First-principles data

Formula & System & Theory & Remark & Log10 of the reaction probability per collision from the gas (300 °C, if the layer doesn't block it) \\
\hline
the reaction Ru(C6H6)(tmm)* → Ru(C6H6)* + tmm* on Ru(0001) precovered with 10.1 H per nm² & 1.59 nm² cell, tmm: trimethylenemethane & harmonic transition-state theory on r2SCAN+rVV10//rev-vdW-DF2 & the same calculation in rev-vdW-DF2 missed its lab check on clean surfaces' barriers; the barrier may be too high, as the path starts above the reactants' lowest state; the search may have missed a lower arrangement of the layer; the path may rise further; any barrier to entering the layer is left out; only an estimate, as no saddle converged; may be too fast, as any rise to the separated fragments isn't counted & 0.0 \\